LaCa5 in P-6m2, no. 187 / r²SCAN / nearest-neighbour Ca–La distance 3.88 Å / shortest Ca–Ca bond length 3.92 Å
AgPdZr in P63/mmc, no. 194 / r²SCAN / zirconium 4d occupation number per atom 3.0 / barycentre of the filled part of the Zr 4d band referenced to the Fermi energy -2.44 eV / palladium 4d occupation number per atom 9.2 / barycentre of the filled part of the Pd 4d band referenced to the Fermi energy -3.76 eV / silver 4d occupation number per atom 9.8 / barycentre of the filled part of the Ag 4d band referenced to the Fermi energy -5.12 eV
ordered Zr1.5Ti0.5Ga in Cmmm, no. 65 / r²SCAN / Ga NQCC (absolute value) 9.16 MHz / highest Ga NQR frequency 4.63 MHz
ErCo3Si2 in Imma / r²SCAN (remark: metallic, and in good metals electrons carry most of the heat) / bulk-to-shear modulus ratio 1.55 / longitudinal wave speed c_L 6.42 km s⁻¹ / S-wave velocity V_S 3.78 km s⁻¹ / average speed of sound 4.19 km s⁻¹ / Debye temperature T_D 529 K / theoretical minimum κ_L 1.4 W/mK
KVO2(SO4)·H2O in P212121, no. 19 / r²SCAN shifted to the HSE06 gap / refractive index in the long-wavelength limit 1.81 / optical dielectric constant 3.29 / n(589 nm) 1.88 / optical birefringence (λ → ∞) 0.055 / birefringence (λ = 589 nm) 0.078 / V_d 15
Sc3Au4Zn2In2 in P-3m1 / r²SCAN / ħω_p (intraband, unscreened) 4.32 eV / minimum unscreened ħω_p over polarizations 4.15 eV / lowest bulk plasmon energy 11.15 eV / −ε′/ε″ (633 nm) 0.53 / solar-weighted absorptance of an optically thick sample 37 % / T_vis of a 10 nm film 31 %
Zr4ScN in C2/c, no. 15 / r²SCAN / Re(ε) at 633 nm 0.64 / ε″(633 nm) 23
La2Rh3Si5 in Ibam / r²SCAN / silicon 3p occupation number per atom 2.7 / barycentre of the filled part of the Si 3p band referenced to the Fermi energy -3.70 eV
Au5Cu6Pd in Immm, no. 71 / r²SCAN / B_0 162 GPa
CoMnLaGe2 in I-4m2, no. 119 / r²SCAN / ρ × λ (worst axis) 242 ×10⁻¹⁶ Ω m²
ZnNaKTe2 in C2/c, no. 15 / r²SCAN+rVV10 shifted to the HSE06 gap / refractive index in the long-wavelength limit 2.26 / optical dielectric constant 5.10 / n(589 nm) 2.44 / optical birefringence (λ → ∞) 0.130 / birefringence (λ = 589 nm) 0.135 / direct optical absorption onset E_onset at 1 μm⁻¹ 2.82 eV
MgK2RbCl5 in Immm, no. 71 / r²SCAN+rVV10 / electron effective mass 0.46 mₑ